gaseous Fe(chd)(CO)2, name: dicarbonyl(1,3-cyclohexadiene)iron by G0W0@ωB97X-D3(BJ)//ωB97X-D3(BJ) (remark: not checked against measurements; a ground state's spin is unsure) -> ionization energy of occupied level 13, counted from the highest, degenerate levels grouped 15.4 eV, ionization energy of occupied level 14, counted from the highest, degenerate levels grouped 15.6 eV, ionization energy of occupied level 15, counted from the highest, degenerate levels grouped 15.9 eV, ionization energy of occupied level 16, counted from the highest, degenerate levels grouped 16.5 eV, ionization energy of occupied level 17, counted from the highest, degenerate levels grouped 17.2 eV, ionization energy of occupied level 18, counted from the highest, degenerate levels grouped 18.4 eV
gallium monoarsenide [#216], arsenic vacancy in the arsenic core of the Lomer dislocation, Burgers vector 1/2⟨110⟩, line along ⟨110⟩, glide plane (001), core structure: 5/7 ring, one defect per 16.0 Å of line by HSE06 on r2SCAN geometries (remark: not checked against measurements; the crystal between the cell's cores is strongly sheared) -> thermodynamically stable defect charge state at the core, E_F at 47% of the band gap above the VBM -1 e, ground-state charge of the defect in bulk material away from the dislocation, Fermi level 47% of the gap above the valence band edge 1 e, (+3/+1) transition level above the bulk valence band maximum for the defect in bulk material 0.08 eV, (+1/-1) transition level above the bulk valence band maximum for the defect in bulk material 0.80 eV, (-1/-3) transition level above the bulk valence band maximum for the defect in bulk material 1.13 eV
4H-carborundum, S–Si complex (S_C–Si_C), 4H polytype, charge 0, C1 symmetry, local vibrational mode: the 3rd highest of 3, in a phonon gap by DFT (r2SCAN) (remark: its lab check passed, but had no case like this) -> ²⁸Si→³⁰Si isotope shift of the harmonic frequency for the defect's Si atom -8.6 1/cm
single Ir impurity in porous organosilicate glass (SiCOH) with methyl groups numbering two-thirds of the Si atoms, mean over cells' lowest sites by DFT (r2SCAN) (remark: not checked against measurements; the glass is a bond-switching model; inside a band) -> ε(+2/+1) − E_v -0.59 eV
ordered In0.5Al0.5P [#115], Fe replacing Al by hybrid DFT (HSE06) (remark: this method missed its lab check on levels) -> PL FWHM (300 K, electron capture, initial charge 0) 0.22 eV
inward hopping of F at the Si termination of tetragonal MoSi2(112), the most weakly bound atom of an adsorbed layer of 4.8 F atoms/nm² (4 per cell), with the others left on the surface, from its most stable site on the surface to that up to 2.15 Å deep by BEEF-vdW on rescaled rev-vdW-DF2 geometries (remark: not checked against measurements; the highest saddle may be that of a move along the surface; the saddle leads to a state with a displaced host atom) -> ZPE-uncorrected overall barrier 4.84 eV
amorphous ternary oxide containing gallium and zinc in a mole ratio of 1 to 5, O atom (bonded to 1 Ga and 2 Zn; 2.43 Å from the defect) at an O vacancy (charge +2; the missing O was bonded to 4 Zn; nearest metals Zn at 2.0 Å, Zn at 2.2 Å, Zn at 2.6 Å, Zn at 2.9 Å and Zn at 3.3 Å) by LAK on r2SCAN geometries (remark: such values missed their lab check; a learned potential made the glass) -> C_Q(¹⁷O) 4.09 MHz
dicobalt hexacarbonyl tert-butylacetylene adsorbed on bare GaN(10-10), coverage 0.55 per nm², intact by ωB97M-V//r2SCAN+rVV10 (remark: not checked against measurements; at best metastable, as a reacted form is lower in r2SCAN+rVV10) -> adsorption energy E_ads (negative = exothermic) -3.93 eV
the aqueous cleavage of the Ta-O bond of TaO(OH)2-OTaO(OH)2 (a cluster model of Ta2O5) by F⁻, 1 further explicit water, etchant at 1 mol/L, a path on which the metal first binds the new group by LC-ωPBE-D3(BJ)/SMD//B3LYP-D4 (remark: this method missed its lab check; the change with temperature is unreliable; the metal has fewer neighbors than in many solids, so may react far more easily than its film; the metal may hold too few waters; with so few waters the barrier may be far off; ωB97M-V's barriers on metals are below measured ones; forms with a further bridge, which can be much lower, were left out) -> log10 of the per-bond transition state theory rate in s⁻¹ at 80 °C in 1 M etchant 5.7
Rh interstitial in a-LaAlO3, charge +2, Fermi level at mid-gap, mean over cells' lowest sites by DD-PBE0 on r2SCAN geometries (remark: not checked against measurements; a learned potential made the glass) -> solution energy relative to an isolated Rh atom -2.77 eV
rutile tin(IV) oxide, Al–Zn complex (Al_Sn–Zn_Sn), charge -2, spin 1/2, about Cs symmetry by hybrid DFT (HSE06) -> total net spin on aluminum atoms -0.01 electrons, total net spin on oxygen atoms 1.02 electrons, total net spin on tin atoms -0.01 electrons, total net spin on zinc atoms 0.00 electrons
SiH2Cl2* → SiHCl2* + H* on the Si-terminated TaSi2(10-12) surface with 3.9 N(CH3)2/nm² preadsorbed, 1.53 nm² cell by harmonic transition-state theory on r2SCAN+rVV10//rev-vdW-DF2 (remark: the same calculation in rev-vdW-DF2 missed its lab check on clean surfaces' barriers; the layer rearranges into a higher form than its reference, and a lower one may exist; getting through the layer probably has a higher barrier) -> log10 of the probability of reaction per impinging gas molecule at 300 °C, provided the layer does not block it -3.1
wolfram [#223], A15 structure, in shear on (001) along [010], other stresses relaxed by DFT (r2SCAN) -> deformation energy (21% strain in shear) 233.3 meV/atom, deformation energy (24.5% strain in shear) 310.4 meV/atom, deformation energy (28% strain in shear) 391.3 meV/atom, deformation energy (31.5% strain in shear) 472.3 meV/atom, deformation energy (35% strain in shear) 552.4 meV/atom, deformation energy (38.5% strain in shear) 631.4 meV/atom
first transition state in the aqueous cleavage of the Ge-N bond of Ge(OH)3-NHGeH3 (a cluster model of germanium oxynitride) by water, 3 further explicit waters, in pure water, associative path; at this point: Ge-O forms and 2 H transfers by ωB97M-V/SMD//B3LYP-D4 -> bond order (Wiberg) of the Ge–N linkage to the departing fragment 0.52, IAO charge on the central Ge atom 1.67 e, partial charge on the leaving nitrogen from intrinsic atomic orbital analysis -0.86 e, Wiberg bond order of the Ge–O bond being formed 0.28
reaction of aqueous HF plus H3O⁺ that breaks the Sn–N bond in a Sn(OH)3-NHSn(OH)3 cluster representing the oxidized surface of tin nitride, 3 further explicit waters, etchant at 1 mol/L, its parts already together, a path on which the metal first binds the new group by ωB97M-V/SMD//B3LYP-D4 (remark: this method missed its lab check; includes the metal's uptake of water; the metal may hold too few waters; forms with a further bridge, which can be much lower, were left out) -> electronic energy of TS2 (Sn-N bond cleavage and H transfer) relative to the separated reactants -182.4 kJ/mol
ordered Hf0.5Zr0.5O2 [#4], K replacing Hf, an ordered alloy by hybrid DFT (HSE06) -> K–O nearest-neighbour bond length for charge +2 2.44 angstrom, off-center displacement of K (charge state +2) 0.41 angstrom, K–O nearest-neighbour bond length for charge +1 2.39 angstrom, off-center displacement of K (charge state +1) 0.43 angstrom, K–O nearest-neighbour bond length for charge -1 2.39 angstrom, off-center displacement of K (charge state -1) 0.39 angstrom
amorphous In2O3, O atom (bonded to 3 In at 2.05 to 2.21 Å), defect-free, quenched sample 7 by LAK on r2SCAN geometries (remark: such values missed their lab check; a learned potential made the glass) -> C_Q(¹⁷O) -4.74 MHz
Ni segregated at the Σ9 (114)[1-10] symmetric tilt grain boundary in fcc Cu, substituting on the most open Cu site, one solute atom per 1.08 nm² by DFT (r2SCAN) (remark: this method missed its lab check) -> dopant or impurity segregation energy, bulk Cu substitutional site as zero (negative if trapped) 0.10 eV
α-cristobalite SiO2(101) with 4.9 single silanols per nm², band of the twist of CH2 bonded to C and O (the lower in wavenumber of 2 such; one mode per cell) at the reacting site after the step O-HfCl3* + glycol → O-HfCl2(OCH2CH2OH)* + HCl (earlier: HfCl4 binds at O-H and loses Cl as HCl), 1.6 nm² cell by r2SCAN+rVV10 (remark: not checked against measurements; the product may have lower forms) -> infrared band strength per cell for out-of-plane polarisation 0.2 km/mol
amorphous phase of In-Ga-Zn-O with 1:2:1 cation stoichiometry, O atom (neighbours Ga at 1.94 Å (which has 5 O), Ga at 1.98 Å (5 O), Zn at 1.99 Å (4 O), Zn at 2.48 Å (4 O); 2.53 Å from the defect) at an O vacancy (charge 0; the missing O was bonded to 1 In and 2 Zn; nearest metals Zn at 1.6 Å, In at 1.6 Å, Zn at 1.9 Å, Ga at 3.4 Å and Ga at 3.6 Å) by r2SCAN with a full core hole (remark: such values missed their lab check; a learned potential made the glass) -> change in oxygen K-edge X-ray absorption onset energy from that of the same atom without the defect -0.62 eV, E_centroid(with defect) − E_centroid(without defect) for the same atom's O K-edge absorption -0.16 eV
HCOO on CH2CHCH2/Ir(211) at a precoverage of 1.8 CH2CHCH2/nm², 1.09 nm² cell by RPBE//rev-vdW-DF2 (remark: the same calculation in rev-vdW-DF2 missed its lab check on clean surfaces) -> reaction energy to form it from the gases H2O, CH4 and H2 1.40 eV, adsorption energy penalty vs. the clean surface (positive = weaker binding) 0.22 eV
F on N's site in a stack of amorphous HfO2 between TiN(001) electrodes, in the electrode's outer plane at interface 1, at a site bonded to 5 Ti, 8.6×10¹³ per cm² by DFT (r2SCAN) (remark: one site in one model; only its sign was checked against measurements) -> shift of the metal/oxide barrier for electrons (positive toward higher effective work function) -0.06 eV
rhombohedral perovskite lanthanum aluminium oxide, Mg–N complex (Mg_Al–N_O), charge +4, C1 symmetry, local vibrational mode: the 2nd highest of 4 found about its light atoms, mainly a stretch of O-N by PBEsol at r2SCAN's lattice (remark: its lab check passed, but had no case like this) -> harmonic vibrational frequency 1088 1/cm
the reaction cyclo[CH(SiCl2)CHCHCHCH]* → cyclo[CH(SiCl)CHCHCHCH]* + Cl* on Si-terminated C49-TiSi2(021) (axes a < c < b) by r2SCAN+rVV10//rev-vdW-DF2 (remark: not checked against measurements) -> energy change of the surface reaction, each species adsorbed on its own -0.82 eV